hybrid DFT (HSE06) gives N_O (site 1 of 4) in ordered Hf0.25Ti0.75O2 (P2/m, monoclinic) (12.5% N) a calculated gap between filled and empty levels of 1.380 eV, a net spin moment of the cell of 1 μB and a largest spin moment on one atom of 0.550 μB.
r2SCAN+D3(BJ)-ATM predicts that a (100)-oriented surface of Nb2MoN3 (Cmcm, orthorhombic) (13.1 Å film) has a work function of 3.89 eV.
DFT-PBE predicts that C_i⁰ in Ta (Im-3m, cubic) (32-atom cell) has a density of states within about 0.4 eV of the Fermi level of 1.098 states/eV per atom.
DFT-PBEsol gives a (010)-oriented surface of ZrPtGe2 (Pmn21, orthorhombic) (12.4 Å film) a work function of 3.80 eV.
DFT-PBEsol predicts that Ge_Hg⁰ in stannite-type Cu2HgGeS4 (under +1.5% of biaxial strain in the (001) plane, 32-atom cell) has a mean outward shift of the defect site's first shell of neighbours of 0.027 Å and a largest shift of a host atom of 0.027 Å.
MACE-MPA-0 (machine-learned potential) gives a neutral Zr vacancy in ZrTaC2 (P4/mmm) (32-atom cell, from the pure elements) a formation energy of 6.38 eV.
GFN1-xTB (tight binding) predicts that Al3InP4 (P-43m) has a transverse speed of sound in a polycrystal of 3.189 km/s and an elastic Debye temperature of 375.5 K.
DFT-PBE gives V_W⁰ (site 2 of 2) in a sheet of W2MoS6 (27-atom cell) a height between the outermost atoms of 3.136 Å, a mean outward shift of the defect site's first shell of neighbours of 0.028 Å and a largest shift of a host atom of 0.052 Å.
DFT (LDA) predicts that the (010) surface of Cd3HgTe4 (Cm) (4.6 Å film) has an ionization energy of 5.63 eV.
HSEsol gives a (001)-oriented surface of HfGeO4 (P2/c, monoclinic) (9.9 Å film) a calculated band gap of 4.29 eV.
DFT-PBEsol gives the (10-10) surface of β-Nb2N (P-31m) (18.2 Å film) a work function of 3.88 eV.
MACE-MPA-0 (machine-learned potential) gives a (001)-oriented surface of TiGeSi (C2/c, monoclinic) (8.7 Å film) a surface energy of 1.48 J/m2.